DFT results

With r2SCAN+rVV10, we obtain for MoCl5 adsorbed on a full inhibitor layer of CF3C2H4SH (bound by CF3C2H4SH → C3H4SF3* + ½ H2; 5.9 per nm²) on clean Mo(110) surface (supercell area of 1.54 nm²) a shortest distance from the molecule's Cl to an inhibitor's F of 3.17 Å, a height of the precursor's Mo above the undisturbed layer's top heavy atom of 3.0 Å and a net Bader charge of the adsorbed molecule of -0.21 e.